DFT results

Cd2Co(BF4)2F6 [P-3] / r2SCAN+rVV10 / density 4.22 g/cm³ / cohesive energy 4.28 eV/atom
Pd4Se [P-421c] / r²SCAN / density 10.59 g/cm³ / energy above competing phases -8 meV/atom / cohesive energy 3.96 eV/atom / states at Fermi level 0.45 per eV per atom; vs experimental value: density 10.74 g/cm³ (pycnometry)
Y2ZrO5 [Cmcm] / r²SCAN / density 4.63 g/cm³ / energy above competing phases 49 meV/atom / cohesive energy 7.30 eV/atom
KBa7Sr7Cm(O2)16 [P1] / r²SCAN / density 5.27 g/cm³ / energy above competing phases 48 meV/atom / cohesive energy 4.58 eV/atom
KHf8C2N8 [Pm], without spin polarization / r²SCAN / density 9.95 g/cm³ / cohesive energy 7.20 eV/atom / states at Fermi level 0.084 per eV per atom
Mg3WO6 [R-3] / r²SCAN / density 5.40 g/cm³ / energy above competing phases 33 meV/atom / cohesive energy 5.76 eV/atom
WMo2Ni3Pd3 [Pmmn] / r²SCAN / density 11.90 g/cm³ / energy above competing phases 45 meV/atom / cohesive energy 5.08 eV/atom / states at Fermi level 0.58 per eV per atom
NaLi4CuAs2 [R3m] / r²SCAN / density 3.74 g/cm³ / cohesive energy 2.73 eV/atom